{"compound": "reaction Ru(hfac)(CO)2* → Ru(hfac)(CO)* + CO* on Ru(0001)", "system": "hfac: hexafluoroacetylacetonate", "method": "RPBE//rev-vdW-DF2", "remark": "this method puts whole depositions too far uphill", "ΔE of reaction with adsorbates at infinite separation [eV]": -0.24}
{"compound": "Mo (110), bare", "system": "reaction Mo(CO)6 → Mo(CO)5* + CO* at a full inhibitor layer of HCOOH (bound by HCOOH → CHO2* + ½ H2; 7.2 per nm²), less one molecule per cell,, 1.54 nm² cell", "method": "optB88-vdW//r2SCAN+rVV10", "remark": "not checked against measurements; the inhibitors move aside, over an unknown barrier", "reaction energy with the products still adsorbed, referenced to the separated reactants [eV]": -1.20}